Simulation summary

Calculations on Ti2CoFe [Fm-3m] with r2SCAN (remark: doubtful) yield an average DOS within approximately ±0.4 eV of the Fermi level of 0.485 states/eV per atom, a spin polarization near the Fermi level of 46.84 %, a shear modulus (VRH average) of 88.42 GPa, an isotropic Young's modulus in the Voigt–Reuss–Hill (VRH) scheme of 221.9 GPa, a maximum local spin moment of 1.417 μ_B and a mixing energy relative to FeTi and CoTi in the Pm-3m structure of -6.530 meV atom⁻¹.
With PBE, we obtain for Ti2Zr3Al [R32] an average DOS within approximately ±0.4 eV of the Fermi level of 1.183 states/eV per atom.
With PBEsol, we obtain for neutral Al on the As site (site 1 of 3) in ordered Ga0.125Al0.875As [C2/m] (32-atom cell) an average DOS within approximately ±0.4 eV of the Fermi level of 0.270 states/eV per atom.
With PBE+D3(BJ), we obtain for In4Te3 (tetraindium tritelluride) [R-3m] (remark: doubtful) an average DOS within approximately ±0.4 eV of the Fermi level of 0.454 states/eV per atom.
With LDA, we obtain for a neutral N interstitial in PtRu [P-6m2] (36-atom cell) an average DOS within approximately ±0.4 eV of the Fermi level of 1.290 states/eV per atom.
Calculations on a neutral Ca-on-Mg antisite (12-fold site) in CaMg2 [P63/mmc] (36-atom cell) with PBEsol yield an average DOS within approximately ±0.4 eV of the Fermi level of 0.692 states/eV per atom.
With r2SCAN, we obtain for a NiAs-type chromium antimonide(11-20) slab (6.0 Å film) an average DOS within approximately ±0.4 eV of the Fermi level of 0.530 states/eV per atom, a spin polarization near the Fermi level of 20.16 % and a maximum local spin moment of 3.701 μ_B.
Calculations on a neutral Zr vacancy in Hf2ZrCN2 [Imm2] (under -1% of biaxial strain in the (001) plane (on the ordered crystal's own axes), 30-atom cell) with LDA yield an average DOS within approximately ±0.4 eV of the Fermi level of 0.209 states/eV per atom.
Calculations on a neutral Te-site vacancy in merenskyite (palladium ditelluride) (27-atom cell) with r2SCAN yield an average DOS within approximately ±0.4 eV of the Fermi level of 0.487 states/eV per atom.
With r2SCAN, we obtain for Zr substituting for Ta in Ta3Pb [Pm-3n] (1 in 24) (remark: doubtful) an average DOS within approximately ±0.4 eV of the Fermi level of 0.859 states/eV per atom.
Calculations on a substitutional Al impurity at the Hf site in ordered Ti0.5Hf0.5Se2 [P-3m1] (1 in 4) with LDA yield an average DOS within approximately ±0.4 eV of the Fermi level of 0.280 states/eV per atom.
Calculations on a substitutional S impurity at the P site (3-fold site) in Al5BN4P2 [P3m1] (1 in 8) with r2SCAN yield an average DOS within approximately ±0.4 eV of the Fermi level of 0.146 states/eV per atom.
With rev-vdW-DF2, we obtain for a substitutional W impurity at the Mo site in Al5Mo [R-3c] (25% W) an average DOS within approximately ±0.4 eV of the Fermi level of 0.250 states/eV per atom.
Calculations on a substitutional Sn impurity at the Si site in TiGeSi [F222] (1 in 12) with r2SCAN yield an average DOS within approximately ±0.4 eV of the Fermi level of 0.358 states/eV per atom.
With r2SCAN, we obtain for a substitutional Bi impurity at the Ge site in BeGeAs2 [R3m] (1 in 7) an average DOS within approximately ±0.4 eV of the Fermi level of 0.103 states/eV per atom.
With PBEsol, we obtain for a substitutional Ti impurity at the Sc site in Ga2ZrScGe2 [C2] (1 in 6) an average DOS within approximately ±0.4 eV of the Fermi level of 0.416 states/eV per atom.
Calculations on NiCoSi4 [R-3m] with PW91 yield an average DOS within approximately ±0.4 eV of the Fermi level of 0.188 states/eV per atom.
Calculations on a substitutional N impurity at the C site (next to 4 Hf and 2 V) in NbHf2VC4 [Pmmm] (12.5% N) with r2SCAN yield an average DOS within approximately ±0.4 eV of the Fermi level of 0.291 states/eV per atom.
Calculations on Nb [Im-3m] with rSCAN (remark: doubtful) yield an average DOS within approximately ±0.4 eV of the Fermi level of 1.357 states/eV per atom.
Calculations on a substitutional Co impurity at the Fe site in Al9Fe2Ba [P6/mmm] (1 in 4) with PBE (remark: doubtful) yield an average DOS within approximately ±0.4 eV of the Fermi level of 0.447 states/eV per atom.
With LAK, we obtain for Pd3Ru2PtSi3 [Amm2] an average DOS within approximately ±0.4 eV of the Fermi level of 0.541 states/eV per atom.
With PBE, we obtain for a neutral Ti-site vacancy in NbTiSi4 [F222] (36-atom cell) an average DOS within approximately ±0.4 eV of the Fermi level of 0.311 states/eV per atom.
Calculations on VZrN2 [P-3m1] (under -4.5% of biaxial strain in the (0001) plane (on the ordered crystal's own axes)) with PBEsol yield an average DOS within approximately ±0.4 eV of the Fermi level of 0.531 states/eV per atom.
With r2SCAN, we obtain for a neutral B interstitial in Mo3VN4 [P-3m1] (32-atom cell) an average DOS within approximately ±0.4 eV of the Fermi level of 0.437 states/eV per atom.
With r2SCAN, we obtain for rock-salt gallium arsenide (remark: doubtful) an average DOS within approximately ±0.4 eV of the Fermi level of 0.464 states/eV per atom.
With SCAN, we obtain for a neutral Se vacancy (next to 3 Mo) in TaMoSe2Te2 [P3m1] (24-atom cell) an average DOS within approximately ±0.4 eV of the Fermi level of 0.478 states/eV per atom.
Calculations on Ru3LaSi2 [P6/mmm] with SCAN (remark: doubtful: the average over energy may be far from the value at the Fermi level itself, and can even change the other way) yield an average DOS within approximately ±0.4 eV of the Fermi level of 0.791 states/eV per atom.
With PBE, we obtain for Ga2InAu2 [P63/mmc] an average DOS within approximately ±0.4 eV of the Fermi level of 0.372 states/eV per atom.
Calculations on RuFe [C2/m] with r2SCAN yield an average DOS within approximately ±0.4 eV of the Fermi level of 1.089 states/eV per atom.
With r2SCAN, we obtain for quaternary Heusler SnNiCoMn an average DOS within approximately ±0.4 eV of the Fermi level of 0.290 states/eV per atom, a spin polarization near the Fermi level of 9.77 % and a maximum local spin moment of 3.704 μ_B.
With PBEsol, we obtain for a neutral Te-site vacancy (site 1 of 4) in Sb2Te3 (antimony telluride) [Immm] (30-atom cell) an average DOS within approximately ±0.4 eV of the Fermi level of 0.526 states/eV per atom.
Calculations on C15 V2Zr [Fd-3m] with r2SCAN+SOC yield an average DOS within approximately ±0.4 eV of the Fermi level of 1.800 states/eV per atom.